Simulation summary

Within an optimally tuned hybrid (PBE-based), chalcopyrite GaCuSe2 is found to have an optimally tuned αSR of 25.8 % and a position variance ⟨r²⟩ − ⟨r⟩² of the tuning Wannier function of 3.95 Å².

MoCa3O6 (R-3, #148) was studied in an optimally tuned hybrid (PBE-based), where its optimally tuned αSR equals 21.6 % and its position variance ⟨r²⟩ − ⟨r⟩² of the tuning Wannier function equals 1.19 Å².

Within an optimally tuned hybrid (PBE-based), pyrochlore Lu2Ti2O7 (Fd-3m) is found to have an optimally tuned αSR of 23.6 % and a position variance ⟨r²⟩ − ⟨r⟩² of the tuning Wannier function of 1.15 Å².

Mg2Te3O8 (C2/c) was studied in an optimally tuned hybrid (PBE-based), where its optimally tuned αSR equals 25.6 % and its position variance ⟨r²⟩ − ⟨r⟩² of the tuning Wannier function equals 1.15 Å².

Within an optimally tuned hybrid (PBE-based), GaInTe3 (Cc, #9) is found to have an optimally tuned αSR of 30.7 % and a position variance ⟨r²⟩ − ⟨r⟩² of the tuning Wannier function of 3.20 Å².

Within an optimally tuned hybrid (PBE-based), BaZnC2N4 (Pbca, #61) is found to have an optimally tuned αSR of 32.5 % and a position variance ⟨r²⟩ − ⟨r⟩² of the tuning Wannier function of 3.74 Å².

Within an optimally tuned hybrid (PBE-based), InCd2CuS4 (I-42m, #121) is found to have an optimally tuned αSR of 26.9 % and a position variance ⟨r²⟩ − ⟨r⟩² of the tuning Wannier function of 0.70 Å².

ZnAg2GeTe4 (I-4, #82) was studied in an optimally tuned hybrid (PBE-based), where its optimally tuned αSR equals 30.5 % and its position variance ⟨r²⟩ − ⟨r⟩² of the tuning Wannier function equals 3.17 Å².

Within an optimally tuned hybrid (PBE-based), BeZn3Te4 (P-43m, #215) is found to have an optimally tuned αSR of 33.8 % and a position variance ⟨r²⟩ − ⟨r⟩² of the tuning Wannier function of 3.48 Å².

BeCu2SiTe4 (I-42m, #121) was studied in an optimally tuned hybrid (PBE-based), where its optimally tuned αSR equals 31.1 % and its position variance ⟨r²⟩ − ⟨r⟩² of the tuning Wannier function equals 3.19 Å².

Ca2BaO3 (P-3m1, #164) was studied in an optimally tuned hybrid (PBE-based), where its optimally tuned αSR equals 28.0 % and its position variance ⟨r²⟩ − ⟨r⟩² of the tuning Wannier function equals 1.18 Å².

Within an optimally tuned hybrid (PBE-based), SnZn2SiP4 (I-4, #82) is found to have an optimally tuned αSR of 22.9 % and a position variance ⟨r²⟩ − ⟨r⟩² of the tuning Wannier function of 3.10 Å².

stannite ZnCu2GeS4 was studied in an optimally tuned hybrid (PBE-based), where its optimally tuned αSR equals 25.4 % and its position variance ⟨r²⟩ − ⟨r⟩² of the tuning Wannier function equals 0.76 Å².

AgZn2GaSe4 (I-42m) was studied in an optimally tuned hybrid (PBE-based), where its optimally tuned αSR equals 32.7 % and its position variance ⟨r²⟩ − ⟨r⟩² of the tuning Wannier function equals 2.47 Å².

Within an optimally tuned hybrid (PBE-based), BeTe (F-43m, #216) is found to have an optimally tuned αSR of 35.2 % and a position variance ⟨r²⟩ − ⟨r⟩² of the tuning Wannier function of 2.81 Å².

Zr3Y4O12 (P-1, #2) was studied in an optimally tuned hybrid (PBE-based), where its optimally tuned αSR equals 24.7 % and its position variance ⟨r²⟩ − ⟨r⟩² of the tuning Wannier function equals 1.16 Å².

Within an optimally tuned hybrid (PBE-based), SnRbS4 (P2_1/c, #14) is found to have an optimally tuned αSR of 26.3 % and a position variance ⟨r²⟩ − ⟨r⟩² of the tuning Wannier function of 2.21 Å².

Within an optimally tuned hybrid (PBE-based), Ga2SeS2 (I4_1md, #109) is found to have an optimally tuned αSR of 35.4 % and a position variance ⟨r²⟩ − ⟨r⟩² of the tuning Wannier function of 2.26 Å².

Zn3HgMg8Te12 (P1, #1) was studied in an optimally tuned hybrid (PBE-based), where its optimally tuned αSR equals 37.5 % and its position variance ⟨r²⟩ − ⟨r⟩² of the tuning Wannier function equals 3.04 Å².

Ag4CdSi2S7 (Cc) was studied in an optimally tuned hybrid (PBE-based), where its optimally tuned αSR equals 30.6 % and its position variance ⟨r²⟩ − ⟨r⟩² of the tuning Wannier function equals 2.11 Å².

kesterite SnZnAg2Te4 was studied in an optimally tuned hybrid (PBE-based), where its optimally tuned αSR equals 30.7 % and its position variance ⟨r²⟩ − ⟨r⟩² of the tuning Wannier function equals 3.25 Å².

ScLa3O6 (R-3, #148) was studied in an optimally tuned hybrid (PBE-based), where its optimally tuned αSR equals 24.1 % and its position variance ⟨r²⟩ − ⟨r⟩² of the tuning Wannier function equals 1.44 Å².

Within an optimally tuned hybrid (PBE-based), PbAg2GeS4 (Ama2, #40) is found to have an optimally tuned αSR of 22.3 % and a position variance ⟨r²⟩ − ⟨r⟩² of the tuning Wannier function of 3.02 Å².

chalcopyrite CdSiAs2 (I-42d) was studied in an optimally tuned hybrid (PBE-based), where its optimally tuned αSR equals 25.2 % and its position variance ⟨r²⟩ − ⟨r⟩² of the tuning Wannier function equals 3.61 Å².